Simulation summary

gallium zinc oxide (amorphous, 1 Ga per 5 Zn), O atom (bonded to 3 Zn; to 1 Ga and 3 Zn without the defect; 1.99 Å from the defect) at an O vacancy (charge +2; the missing O was bonded to 1 Ga and 2 Zn; nearest metals Zn at 1.8 Å, Zn at 1.8 Å, Ga at 2.9 Å, Zn at 3.1 Å and Zn at 3.5 Å)
functional: DFT-r2SCAN
remark: not checked against measurements; a learned potential made the glass; without the cell's charged background, about 0.2 eV higher per unit of positive charge; with the core hole its sign may differ
O 1s binding energy shift in the initial-state approximation, relative to the O mean in the pristine film: 0.23 eV
defect-induced initial-state shift in the O 1s binding energy of the same atom: -0.02 eV

amorphous In-Ga oxide (In:Ga = 2:1), O atom (bonded to 1 In and 2 Ga; 3.51 Å from the defect) at an O vacancy (charge +2; the missing O was bonded to 3 In; nearest metals In at 2.2 Å, In at 2.3 Å, In at 2.5 Å, In at 3.4 Å and In at 3.4 Å)
functional: DFT-r2SCAN
remark: not checked against measurements; a learned potential made the glass; without the cell's charged background, about 0.2 eV higher per unit of positive charge; with the core hole its sign may differ
O 1s binding energy shift in the initial-state approximation, relative to the O mean in the pristine film: -0.14 eV
defect-induced initial-state shift in the O 1s binding energy of the same atom: 0.14 eV

indium zinc oxide (amorphous, 5 In per 1 Zn), O atom (bonded to 3 In; to 3 In and 1 Zn without the defect; 3.12 Å from the defect) at an O vacancy (charge +2; the missing O was bonded to 3 In; nearest metals In at 2.2 Å, In at 2.4 Å, In at 2.7 Å, Zn at 2.9 Å and In at 3.4 Å)
functional: DFT-r2SCAN
remark: not checked against measurements; a learned potential made the glass; without the cell's charged background, about 0.2 eV higher per unit of positive charge; with the core hole its sign may differ
O 1s binding energy shift in the initial-state approximation, relative to the O mean in the pristine film: 0.43 eV
defect-induced initial-state shift in the O 1s binding energy of the same atom: 0.08 eV

amorphous In-Zn oxide (In:Zn = 1:2), O atom (bonded to 3 In and 1 Zn; 3.20 Å from the defect) at an O vacancy with one H 2.5 Å away (charge -1; as H on metal; the missing O was bonded to 1 In and 3 Zn; the metals nearest to the vacant site are In at 1.6 Å, Zn at 1.8 Å, Zn at 1.8 Å, Zn at 2.1 Å and In at 3.4 Å)
functional: DFT-r2SCAN
remark: not checked against measurements; a learned potential made the glass; it may ionize in a larger cell; metals trap two of the electrons, and in HSE06 such forms are almost never as stable as charge +1; without the cell's charged background, about 0.2 eV higher per unit of positive charge; with the core hole its sign may differ
O 1s binding energy shift in the initial-state approximation, relative to the O mean in the pristine film: -0.05 eV
defect-induced initial-state shift in the O 1s binding energy of the same atom: -0.28 eV

gallium zinc oxide (amorphous, 2 Ga per 1 Zn), O atom (bonded to 3 Ga; 2.82 Å from the defect) at an O vacancy holding one H (charge +1; as H on metal; the missing O was bonded to 2 Ga and 1 Zn; nearest metals Ga at 1.7 Å, Zn at 2.0 Å, Ga at 2.5 Å, Zn at 2.9 Å and Ga at 3.1 Å)
functional: DFT-r2SCAN
remark: not checked against measurements; a learned potential made the glass; includes a lasting rearrangement of the glass; without the cell's charged background, about 0.2 eV higher per unit of positive charge; with the core hole its sign may differ
O 1s binding energy shift in the initial-state approximation, relative to the O mean in the pristine film: -0.03 eV
defect-induced initial-state shift in the O 1s binding energy of the same atom: -0.13 eV

In-Ga-Zn oxide (amorphous, 1:2:1 metal atomic ratio), O atom (bonded to 1 In, 2 Ga and 1 Zn; 3.70 Å from the defect) at an O vacancy (charge +2; the missing O was bonded to 2 Ga and 1 Zn; nearest metals Ga at 2.5 Å, Zn at 2.7 Å, Ga at 2.7 Å, Ga at 2.9 Å and Ga at 3.1 Å)
functional: DFT-r2SCAN
remark: not checked against measurements; a learned potential made the glass; without the cell's charged background, about 0.2 eV higher per unit of positive charge; with the core hole its sign may differ
O 1s binding energy shift in the initial-state approximation, relative to the O mean in the pristine film: 0.38 eV
defect-induced initial-state shift in the O 1s binding energy of the same atom: 0.16 eV

indium zinc oxide (amorphous, 1 In per 5 Zn), O atom (bonded to 2 In and 2 Zn; to 2 In and 1 Zn without the defect; 3.45 Å from the defect) at interstitial H (charge -1; as a hydroxyl; nearest metals Zn at 2.5 Å, Zn at 2.5 Å, Zn at 2.5 Å, Zn at 2.6 Å and Zn at 3.1 Å)
functional: DFT-r2SCAN
remark: not checked against measurements; a learned potential made the glass; it may ionize in a larger cell; metals trap two of the electrons, and in HSE06 such forms are almost never as stable as charge +1; without the cell's charged background, about 0.2 eV higher per unit of positive charge; with the core hole its sign may differ
O 1s binding energy shift in the initial-state approximation, relative to the O mean in the pristine film: -0.33 eV
defect-induced initial-state shift in the O 1s binding energy of the same atom: -0.05 eV

Ga2O3 in the amorphous state, O atom (bonded to 3 Ga; 3.85 Å from the defect) at interstitial H (charge +1; as a hydroxyl; nearest metals Ga at 2.4 Å, Ga at 2.4 Å, Ga at 2.6 Å, Ga at 2.7 Å and Ga at 3.4 Å)
functional: DFT-r2SCAN
remark: not checked against measurements; a learned potential made the glass; without the cell's charged background, about 0.2 eV higher per unit of positive charge; with the core hole its sign may differ
O 1s binding energy shift in the initial-state approximation, relative to the O mean in the pristine film: 0.38 eV
defect-induced initial-state shift in the O 1s binding energy of the same atom: 0.01 eV

In-Ga-Zn oxide (amorphous, 1:3:2 metal atomic ratio), O atom (bonded to 1 In, 1 Ga and 1 Zn; 3.64 Å from the defect) at an O vacancy (charge +2; the missing O was bonded to 2 In and 1 Ga; nearest metals In at 2.2 Å, Ga at 2.8 Å, In at 3.0 Å, Zn at 3.2 Å and Ga at 3.3 Å)
functional: DFT-r2SCAN
remark: not checked against measurements; a learned potential made the glass; without the cell's charged background, about 0.2 eV higher per unit of positive charge; with the core hole its sign may differ
O 1s binding energy shift in the initial-state approximation, relative to the O mean in the pristine film: -0.51 eV
defect-induced initial-state shift in the O 1s binding energy of the same atom: 0.06 eV

indium gallium oxide (amorphous, 3 In per 1 Ga), O atom (bonded to 1 In and 2 Ga; 3.29 Å from the defect) at an O vacancy (charge +2; the missing O was bonded to 2 In and 2 Ga; nearest metals Ga at 2.2 Å, Ga at 2.3 Å, In at 2.3 Å, In at 2.4 Å and Ga at 3.6 Å)
functional: DFT-r2SCAN
remark: not checked against measurements; a learned potential made the glass; without the cell's charged background, about 0.2 eV higher per unit of positive charge; with the core hole its sign may differ
O 1s binding energy shift in the initial-state approximation, relative to the O mean in the pristine film: -0.33 eV
defect-induced initial-state shift in the O 1s binding energy of the same atom: 0.06 eV

In-Ga-Zn oxide (amorphous, 2:1:3 metal atomic ratio), O atom (bonded to 2 Ga and 1 Zn; to 1 Ga and 2 Zn without the defect; 2.25 Å from the defect) at an O vacancy (charge +2; the missing O was bonded to 2 Ga and 2 Zn; nearest metals Ga at 1.9 Å, Zn at 2.4 Å, Ga at 2.4 Å, Zn at 2.5 Å and Zn at 3.6 Å)
functional: DFT-r2SCAN
remark: not checked against measurements; a learned potential made the glass; includes a lasting rearrangement of the glass; without the cell's charged background, about 0.2 eV higher per unit of positive charge; with the core hole its sign may differ
O 1s binding energy shift in the initial-state approximation, relative to the O mean in the pristine film: 0.12 eV
defect-induced initial-state shift in the O 1s binding energy of the same atom: 0.34 eV

In-Ga-Zn oxide (amorphous, 2:3:1 metal atomic ratio), O atom (bonded to 1 Ga and 2 Zn; 2.81 Å from the defect) at an O vacancy with one H 2.5 Å away (charge -1; as H on metal; the missing O was bonded to 2 Ga and 1 Zn; the metals nearest to the vacant site are Ga at 1.4 Å, Zn at 1.6 Å, Ga at 2.9 Å, Ga at 3.4 Å and Zn at 3.4 Å)
functional: DFT-r2SCAN
remark: not checked against measurements; a learned potential made the glass; metals trap two of the electrons, and in HSE06 such forms are almost never as stable as charge +1; without the cell's charged background, about 0.2 eV higher per unit of positive charge; with the core hole its sign may differ
O 1s binding energy shift in the initial-state approximation, relative to the O mean in the pristine film: -0.64 eV
defect-induced initial-state shift in the O 1s binding energy of the same atom: -0.16 eV

amorphous Ga-Zn oxide (Ga:Zn = 1:2), O atom (bonded to 1 Ga and 2 Zn; 3.17 Å from the defect) at an O vacancy holding two H (charge +2; as one H on metal and a hydroxyl; the missing O was bonded to 1 Ga and 3 Zn; nearest metals Ga at 1.7 Å, Zn at 2.3 Å, Zn at 2.8 Å, Zn at 3.0 Å and Zn at 3.4 Å)
functional: DFT-r2SCAN
remark: not checked against measurements; a learned potential made the glass; without the cell's charged background, about 0.2 eV higher per unit of positive charge; with the core hole its sign may differ
O 1s binding energy shift in the initial-state approximation, relative to the O mean in the pristine film: 0.24 eV
defect-induced initial-state shift in the O 1s binding energy of the same atom: 0.32 eV

amorphous In-Ga-Zn oxide (In:Ga:Zn = 1:1:4), O atom (bonded to 1 In, 1 Ga and 1 Zn; 2.71 Å from the defect) at interstitial H (charge +1; as a hydroxyl; nearest metals Zn at 2.4 Å, In at 2.5 Å, Zn at 2.5 Å, In at 2.6 Å and Zn at 2.7 Å)
functional: DFT-r2SCAN
remark: not checked against measurements; a learned potential made the glass; includes a lasting rearrangement of the glass; without the cell's charged background, about 0.2 eV higher per unit of positive charge; with the core hole its sign may differ
O 1s binding energy shift in the initial-state approximation, relative to the O mean in the pristine film: -0.32 eV
defect-induced initial-state shift in the O 1s binding energy of the same atom: -0.20 eV

indium zinc oxide (amorphous, 1 In per 1 Zn), O atom (bonded to 2 In and 2 Zn; 3.70 Å from the defect) at interstitial H (charge -1; as a hydroxyl; nearest metals Zn at 2.3 Å, In at 2.5 Å, Zn at 2.5 Å, Zn at 2.7 Å and In at 3.0 Å)
functional: DFT-r2SCAN
remark: not checked against measurements; a learned potential made the glass; it may ionize in a larger cell; metals trap two of the electrons, and in HSE06 such forms are almost never as stable as charge +1; includes a lasting rearrangement of the glass; without the cell's charged background, about 0.2 eV higher per unit of positive charge; with the core hole its sign may differ
O 1s binding energy shift in the initial-state approximation, relative to the O mean in the pristine film: -0.08 eV
defect-induced initial-state shift in the O 1s binding energy of the same atom: 0.21 eV

In-Ga-Zn oxide (amorphous, 4:1:1 metal atomic ratio), O atom (bonded to 2 In, 1 Ga and 1 Zn; 3.92 Å from the defect) at interstitial H (charge +1; as a hydroxyl; nearest metals Ga at 2.7 Å, In at 2.7 Å, In at 2.8 Å, In at 2.9 Å and In at 3.0 Å)
functional: DFT-r2SCAN
remark: not checked against measurements; a learned potential made the glass; includes a lasting rearrangement of the glass; without the cell's charged background, about 0.2 eV higher per unit of positive charge; with the core hole its sign may differ
O 1s binding energy shift in the initial-state approximation, relative to the O mean in the pristine film: 0.32 eV
defect-induced initial-state shift in the O 1s binding energy of the same atom: 0.10 eV

amorphous In-Ga-Zn oxide (In:Ga:Zn = 10:1:1), O atom (bonded to 4 In; 3.31 Å from the defect) at an O vacancy (charge 0; the missing O was bonded to 3 In and 1 Ga; nearest metals Ga at 1.7 Å, In at 1.9 Å, In at 2.4 Å, In at 2.9 Å and In at 3.5 Å)
functional: DFT-r2SCAN
remark: not checked against measurements; a learned potential made the glass; with the core hole its sign may differ
O 1s binding energy shift in the initial-state approximation, relative to the O mean in the pristine film: 0.37 eV
defect-induced initial-state shift in the O 1s binding energy of the same atom: 0.07 eV

indium gallium oxide (amorphous, 1 In per 2 Ga), O atom (bonded to 2 In and 2 Ga; 3.02 Å from the defect) at interstitial H (charge -1; as H on metal; nearest metals In at 1.9 Å, In at 2.0 Å, Ga at 3.2 Å, Ga at 3.2 Å and In at 3.5 Å)
functional: DFT-r2SCAN
remark: not checked against measurements; a learned potential made the glass; usually not the lowest form at this charge; includes a lasting rearrangement of the glass; without the cell's charged background, about 0.2 eV higher per unit of positive charge; with the core hole its sign may differ
O 1s binding energy shift in the initial-state approximation, relative to the O mean in the pristine film: -0.22 eV
defect-induced initial-state shift in the O 1s binding energy of the same atom: 0.13 eV

indium gallium oxide (amorphous, 1 In per 5 Ga), O atom (bonded to 3 Ga; 2.82 Å from the defect) at an O vacancy (charge +2; the missing O was bonded to 1 In and 2 Ga; nearest metals Ga at 2.2 Å, In at 2.3 Å, Ga at 2.7 Å, Ga at 2.9 Å and Ga at 3.3 Å)
functional: DFT-r2SCAN
remark: not checked against measurements; a learned potential made the glass; without the cell's charged background, about 0.2 eV higher per unit of positive charge; with the core hole its sign may differ
O 1s binding energy shift in the initial-state approximation, relative to the O mean in the pristine film: 0.52 eV
defect-induced initial-state shift in the O 1s binding energy of the same atom: 0.48 eV

In-Ga-Zn oxide (amorphous, 3:2:1 metal atomic ratio), O atom (neighbours In at 2.11 Å (which has 6 O), In at 2.16 Å (6 O), Zn at 2.27 Å (5 O), In at 2.32 Å (6 O)), melt-quench model no. 3, without defects
functional: DFT-r2SCAN
remark: not checked against measurements; a learned potential made the glass
O 1s binding energy shift in the initial-state approximation, relative to the O mean in the pristine film: -0.13 eV

indium zinc oxide (amorphous, 1 In per 3 Zn), O atom (bonded to 2 In and 2 Zn; 3.53 Å from the defect) at interstitial H (charge +1; as a hydroxyl; nearest metals Zn at 2.3 Å, In at 2.5 Å, In at 2.5 Å, In at 2.7 Å and In at 2.8 Å)
functional: DFT-r2SCAN
remark: not checked against measurements; a learned potential made the glass; without the cell's charged background, about 0.2 eV higher per unit of positive charge; with the core hole its sign may differ
O 1s binding energy shift in the initial-state approximation, relative to the O mean in the pristine film: 0.54 eV
defect-induced initial-state shift in the O 1s binding energy of the same atom: 0.01 eV

amorphous Ga-Zn oxide (Ga:Zn = 1:1), O atom (bonded to 1 Ga and 2 Zn; 3.03 Å from the defect) at an O vacancy (charge 0; the missing O was bonded to 2 Ga and 1 Zn; nearest metals Ga at 1.5 Å, Ga at 1.6 Å, Zn at 2.3 Å, Zn at 3.3 Å and Ga at 3.6 Å)
functional: DFT-r2SCAN
remark: not checked against measurements; a learned potential made the glass; with the core hole its sign may differ
O 1s binding energy shift in the initial-state approximation, relative to the O mean in the pristine film: -0.23 eV
defect-induced initial-state shift in the O 1s binding energy of the same atom: -0.15 eV

In-Ga-Zn oxide (amorphous, 3:1:1 metal atomic ratio), O atom (bonded to 3 In and 1 Zn; 3.16 Å from the defect) at interstitial H (charge -1; as H on metal; nearest metals Zn at 1.6 Å, In at 2.3 Å, In at 2.6 Å, Zn at 3.7 Å and Ga at 3.7 Å)
functional: DFT-r2SCAN
remark: not checked against measurements; a learned potential made the glass; usually not the lowest form at this charge; includes a lasting rearrangement of the glass; without the cell's charged background, about 0.2 eV higher per unit of positive charge; with the core hole its sign may differ
O 1s binding energy shift in the initial-state approximation, relative to the O mean in the pristine film: 0.26 eV
defect-induced initial-state shift in the O 1s binding energy of the same atom: 0.04 eV

gallium zinc oxide (amorphous, 5 Ga per 1 Zn), O atom (bonded to 1 Ga and 2 Zn; to 2 Ga and 1 Zn without the defect; 3.86 Å from the defect) at an O vacancy holding one H (charge +1; as H on metal; the missing O was bonded to 2 Ga and 1 Zn; nearest metals Ga at 2.0 Å, Ga at 2.0 Å, Zn at 2.6 Å, Ga at 3.1 Å and Ga at 3.3 Å)
functional: DFT-r2SCAN
remark: not checked against measurements; a learned potential made the glass; without the cell's charged background, about 0.2 eV higher per unit of positive charge; with the core hole its sign may differ
O 1s binding energy shift in the initial-state approximation, relative to the O mean in the pristine film: -0.26 eV
defect-induced initial-state shift in the O 1s binding energy of the same atom: -0.31 eV

In-Ga-Zn oxide (amorphous, 2:1:2 metal atomic ratio), O atom (bonded to 1 In, 2 Ga and 1 Zn; 2.82 Å from the defect) at an O vacancy (charge 0; the missing O was bonded to 2 In and 1 Zn; nearest metals In at 1.9 Å, Zn at 2.3 Å, Zn at 2.6 Å, In at 2.7 Å and Zn at 3.2 Å)
functional: DFT-r2SCAN
remark: not checked against measurements; a learned potential made the glass; it may ionize in a larger cell; with the core hole its sign may differ
O 1s binding energy shift in the initial-state approximation, relative to the O mean in the pristine film: 0.68 eV
defect-induced initial-state shift in the O 1s binding energy of the same atom: 0.13 eV

In-Ga-Zn oxide (amorphous, 1:1:2 metal atomic ratio), O atom (bonded to 2 Ga and 1 Zn; 3.81 Å from the defect) at an O vacancy holding one H (charge +1; as H on metal; the missing O was bonded to 1 In and 2 Zn; nearest metals Zn at 1.9 Å, Zn at 1.9 Å, In at 2.8 Å, Ga at 3.2 Å and Ga at 3.4 Å)
functional: DFT-r2SCAN
remark: not checked against measurements; a learned potential made the glass; without the cell's charged background, about 0.2 eV higher per unit of positive charge; with the core hole its sign may differ
O 1s binding energy shift in the initial-state approximation, relative to the O mean in the pristine film: 0.62 eV
defect-induced initial-state shift in the O 1s binding energy of the same atom: 0.05 eV

In-Ga-Zn oxide (amorphous, 1:4:1 metal atomic ratio), O atom (bonded to 1 In, 1 Ga and 2 Zn; 3.85 Å from the defect) at an O vacancy holding two H (charge +2; as one H on metal and a hydroxyl; the missing O was bonded to 3 Ga; nearest metals Ga at 1.5 Å, Zn at 2.9 Å, Ga at 3.0 Å, Ga at 3.0 Å and Ga at 3.0 Å)
functional: DFT-r2SCAN
remark: not checked against measurements; a learned potential made the glass; includes a lasting rearrangement of the glass; without the cell's charged background, about 0.2 eV higher per unit of positive charge; with the core hole its sign may differ
O 1s binding energy shift in the initial-state approximation, relative to the O mean in the pristine film: 0.07 eV
defect-induced initial-state shift in the O 1s binding energy of the same atom: -0.05 eV

In-Ga-Zn oxide (amorphous, 1:3:6 metal atomic ratio), O atom (bonded to 1 In, 2 Ga and 1 Zn; 3.43 Å from the defect) at an O vacancy (charge +2; the missing O was bonded to 2 Ga and 2 Zn; nearest metals Zn at 2.1 Å, Ga at 2.5 Å, Zn at 2.5 Å, Ga at 3.3 Å and Ga at 3.3 Å)
functional: DFT-r2SCAN
remark: not checked against measurements; a learned potential made the glass; includes a lasting rearrangement of the glass; without the cell's charged background, about 0.2 eV higher per unit of positive charge; with the core hole its sign may differ
O 1s binding energy shift in the initial-state approximation, relative to the O mean in the pristine film: 1.06 eV
defect-induced initial-state shift in the O 1s binding energy of the same atom: 0.15 eV

In-Ga-Zn oxide (amorphous, 5:1:6 metal atomic ratio), O atom (bonded to 1 In and 3 Zn; 3.74 Å from the defect) at an O vacancy (charge +2; the missing O was bonded to 2 In and 2 Zn; nearest metals Zn at 2.1 Å, In at 2.2 Å, In at 2.6 Å, Zn at 2.8 Å and Zn at 3.1 Å)
functional: DFT-r2SCAN
remark: not checked against measurements; a learned potential made the glass; without the cell's charged background, about 0.2 eV higher per unit of positive charge; with the core hole its sign may differ
O 1s binding energy shift in the initial-state approximation, relative to the O mean in the pristine film: 0.36 eV
defect-induced initial-state shift in the O 1s binding energy of the same atom: 0.17 eV

indium gallium oxide (amorphous, 1 In per 1 Ga), O atom (bonded to 1 In and 2 Ga; 2.43 Å from the defect) at interstitial H (charge -1; as a hydroxyl; nearest metals Ga at 2.4 Å, In at 2.7 Å, In at 2.8 Å, Ga at 3.0 Å and Ga at 3.1 Å)
functional: DFT-r2SCAN
remark: not checked against measurements; a learned potential made the glass; it may ionize in a larger cell; metals trap two of the electrons, and in HSE06 such forms are almost never as stable as charge +1; without the cell's charged background, about 0.2 eV higher per unit of positive charge; with the core hole its sign may differ
O 1s binding energy shift in the initial-state approximation, relative to the O mean in the pristine film: -0.01 eV
defect-induced initial-state shift in the O 1s binding energy of the same atom: 0.12 eV

indium zinc oxide (amorphous, 2 In per 1 Zn), O atom (bonded to 3 In and 1 Zn; 2.79 Å from the defect) at an O vacancy (charge +2; the missing O was bonded to 4 In; nearest metals In at 2.1 Å, In at 2.3 Å, In at 2.5 Å, In at 2.6 Å and In at 3.3 Å)
functional: DFT-r2SCAN
remark: not checked against measurements; a learned potential made the glass; without the cell's charged background, about 0.2 eV higher per unit of positive charge; with the core hole its sign may differ
O 1s binding energy shift in the initial-state approximation, relative to the O mean in the pristine film: 0.25 eV
defect-induced initial-state shift in the O 1s binding energy of the same atom: 0.40 eV